crystal & space group & case & method & remark & result \\
\hline
LiNbO3-type MgTiO$_3$ & - & - & PBEsol & - & shear modulus 84 GPa; tensile modulus 216 GPa \\
K$_2$MgAu$_9$ & Pmna & - & r²SCAN & - & shear modulus 30 GPa; tensile modulus 80 GPa \\
(11$\bar{2}$0) W$_2$Be$_3$Si surface & P6$_3$/mmc & - & r²SCAN & - & surface energy 2.65 J/m2 \\
ScHf$_3$TaC$_5$ & R$\bar{3}$m & - & r²SCAN & - & ΔE$_f$ -0.89 eV atom⁻¹ \\
CuPt$_2$Ru$_2$IrO$_{12}$ & Cmmm & - & r²SCAN & - & largest site-resolved magnetic moment 0.69 Bohr magnetons; J$_s$ 0.00 T; unsigned degree of spin polarisation at E$_F$ 0.00 %; energy advantage of parallel spin alignment over the best alternative arrangement -16 meV per magnetic atom \\
(110) TaCoNi$_2$ surface & Cmcm & - & r²SCAN & - & E$_{vac}$ − E$_F$ 4.76 eV \\
TiTa(PO$_4$)$_3$ & R3c & - & r2SCANh & - & calculated E$_{gap}$ 4.42 eV \\
(102) InVO$_2$F$_4$ surface & P$\bar{1}$ & - & r2SCAN+rVV10 & - & E$_{vac}$ − E$_{VBM}$ (semilocal DFT) 8.89 eV; semilocal electron affinity χ = E$_{vac}$ − E$_C$ 5.84 eV \\
Rb6MnW2O12 & C2/m & neutral O vacancy, O-rich & r2SCAN+U & - & defect formation energy 1.89 eV \\
ordered BaGe$_{0.5}$Si$_{1.5}$ & Pnma & - & HSE06 & - & calculated E$_{gap}$ 1.14 eV \\
VMn$_8$Si$_2$B$_9$ & Cmcm & - & r²SCAN & the magnetic order is undecided & net magnetic moment μ 0.71 μ_B/atom \\
Ca$_7$MnTaW$_7$O$_{32}$ & P1 & - & r2SCAN+U+rVV10 & - & ΔE$_f$ -2.76 eV atom⁻¹ \\
(100) CuO surface & P4$_2$/mmc & - & r2SCAN+U+rVV10 & perhaps lowered by a distortion & surface energy 1.45 J/m2 \\
Pd$_5$SnTe$_2$ & I4/mmm & - & r²SCAN & - & average volume per atom 19.8 Å3/atom \\
LiSr4BiTe3 & Pnma & - & r2SCAN+rVV10 & - & net magnetic moment μ 0.00 μ_B/atom \\
AgBiF$_4$ & P4/mmm & - & r2SCAN0 & - & average volume per atom 15.0 Å3/atom \\